DFT results

- Ba3PbV4O14 (P-1): r2SCAN meta-GGA n-type DOS effective mass 9.5 mₑ, CB effective density of states at room temperature 7.4e+20 cm^-3, energy difference between the first and second conduction bands 0.02 eV, hole effective mass mh* 16 mₑ, hole DOS mass mdh 10 mₑ, valence-band effective DOS at room temperature 8.2e+20 cm^-3
- Ca2TiVO6 (C2/m): r2SCAN+U n-type DOS effective mass 1.9 mₑ, CB effective density of states at room temperature 6.5e+19 cm^-3, energy of the next same-spin conduction band above the lowest conduction band 0.12 eV, hole effective mass mh* 7.0 mₑ, hole DOS mass mdh 17 mₑ, valence-band effective DOS at room temperature 1.7e+21 cm^-3
- C28H28Cu2I2N6S2 (P-1): r2SCAN+rVV10 n-type DOS effective mass 14 mₑ, CB effective density of states at room temperature 1.3e+21 cm^-3, energy difference between the first and second conduction bands 0.00 eV, hole effective mass mh* 38 mₑ, hole DOS mass mdh 14 mₑ, valence-band effective DOS at room temperature 1.3e+21 cm^-3
- rhombohedral ordered Cs0.5Li0.5GaH4 (No. 148): r2SCAN meta-GGA n-type DOS effective mass 1.5 mₑ, CB effective density of states at room temperature 4.7e+19 cm^-3, energy difference between the first and second conduction bands 0.43 eV, hole effective mass mh* 2.8 mₑ, hole DOS mass mdh 8.8 mₑ, valence-band effective DOS at room temperature 6.6e+20 cm^-3